Calculated properties

SmBiO2Br2 (space group P4mm), 1 + 1 superlattice
functional: HSE06+D3(BJ)
net magnetic moment μ: 0.8 μB per atom